Simulation summary

According to HSE06 on r2SCAN geometries, a Zn atom (neighbours O at 1.97, 1.99, 2.02, 2.23 and 2.33 Å; nearest metal Zn at 2.78 Å; 3.89 Å from the defect) at interstitial H (charge +1; as a hydroxyl; nearest metals Ga at 2.3 Å, Ga at 2.4 Å, Zn at 2.6 Å, Zn at 2.6 Å and Ga at 2.9 Å) in InGaZnO4 in the amorphous phase (remark: such values missed their lab check; a learned potential made the glass) has a quadrupole coupling C_Q of ⁶⁷Zn of 18.3 MHz and a field-gradient asymmetry η of 0.04. According to r2SCAN + Boltzmann transport with a constant mean free path, Li7Ge2 in Cmmm, no. 65 (r2SCAN-relaxed structure, c < a < b) (remark: this method missed its lab check; so anisotropic that a polycrystal's value can lie far from the mean) has an ordinary weak-field Hall coefficient at 295 K (negative if electron-like) (field along a) of -13.2 ×10⁻¹⁰ m³/C, an ordinary weak-field Hall coefficient at 295 K (negative if electron-like) (field along b) of -10.2 ×10⁻¹⁰ m³/C, an ordinary weak-field Hall coefficient at 295 K (negative if electron-like) (field along c) of 15.0 ×10⁻¹⁰ m³/C and an ordinary weak-field Hall coefficient at 295 K (negative if electron-like) (averaged over directions) of -2.80 ×10⁻¹⁰ m³/C. According to r2SCAN-D4//ωB97X-D3(BJ), dissociative electron attachment to gas-phase HSCH2CH2SH yielding H⁻ and HSCHCH2SH (parent molecule: 1,2-ethanedithiol) (remark: not checked against measurements) has a thermochemical threshold energy at 0 K of 3.00 eV. At the r2SCAN level, Be and Sn co-doped wurtzite GaN (8.33% and 8.33% of cation sites, respectively) (zero stress, one Ga40Be4Sn4N48 special quasirandom structure (SQS)) (remark: not checked against measurements) shows an electromechanical coupling kt² of 1.4 %. At the RPBE ΔSCF on r2SCAN+rVV10 geometries level, a surface W atom (bonded to H and 10 W, and to C of the adsorbate; level with the adsorbate-free surface's top heavy atom; one of 3 alike) beside reacted AlMe3 (split into CH3Al (on W) and 2 × CH3 (on W)) on bare W(110) (coverage 0.88 per nm²) (remark: its lab check passed, but had no case like this; other products may be lower) shows a core-level W 4f7/2 binding energy (from the Fermi level, calibrated to one measured line) of 31.23 eV and a core-level W 4f7/2 binding-energy shift (relative to the substrate's own line) of -0.16 eV. At the r2SCAN+rVV10 level, wurtzite Al0.75Sc0.25N with silicon substituted on 6.25% of cation sites and a compensating cation-vacancy concentration of 2.08% of cation sites ((0001) growth plane, -2% biaxial strain, disorder represented by a single quasi-random Al32Sc12Si3N48 supercell) (remark: this method missed its lab check) shows an optical permittivity perpendicular to c of 4.78 and an optical permittivity along c of 5.01. According to RPBE-D3//r2SCAN+rVV10, AlCl3 adsorbed on hydroxylated tetragonal SrTiO3(001), SrO-ended, with 3.3 OH that bridge two Sr and 3.3 lattice OH per nm² (coverage 0.83 per nm², intact) (remark: not checked against measurements; the real surface's reconstruction is left out; the surface is metastable, as it has a lower form) has an adsorption energy (against half a free Al2Cl6 molecule) of -2.97 eV. At the ωB97M-V//ωB97X-D3(BJ) level, FeOBr2⁺(g) dissociating from its rearranged geometry to FeOBr(g) and Br⁺(g) (remark: not checked against measurements; the double hybrid and the other functionals disagree) shows a dissociation energy at 0 K of 3.86 eV. According to PBEsol + non-self-consistent spin-orbit coupling on rescaled r2SCAN geometries, an isolated [110] nanowire with a diameter of 1.69 nm, made of Ir in Fm-3m, no. 225 (43 atoms/cell, 300 K, I ∥ wire axis) (remark: not checked against measurements; the k-mesh may miscount a channel) has a ballistic conductance of 37.5 G₀, a ballistic conductance per cross-sectional area of 1.30 ×10¹⁵ S/m², a ratio to the bulk's ballistic conductance per area of 0.669 and a ratio to the bulk's conductivity (at the same constant relaxation time) of 0.386. At the r2SCAN-D4//ωB97X-D3(BJ) level, the electron-induced dipolar dissociation of gaseous TaHF3 into H⁻ and TaF3⁺ (remark: not checked against measurements) shows a thermochemical threshold energy at 0 K of 10.06 eV. At the r2SCAN+rVV10 level, ReF6 adsorbed on α-cristobalite SiO2(101) with 4.9 single silanols per nm² (coverage 0.61 per nm², intact) (remark: this method missed its lab check) shows an adsorption energy (negative if bound) of -0.40 eV. At the LDA level, wurtzite AlN with hafnium substituted on 18.8% of cation sites and a compensating cation-vacancy concentration of 6.25% of cation sites (σ = 0, Al36Hf9N48 SQS (one configuration), homogeneous P reversal, wurtzite → h-BN-like → inverted wurtzite) (remark: the same calculation in r2SCAN+rVV10 missed its lab check; real films switch at far lower fields) shows an intrinsic coercive field from the path's steepest slope (forward) of 9.9 MV/cm and an intrinsic coercive field from the path's steepest slope (backward) of 11.3 MV/cm.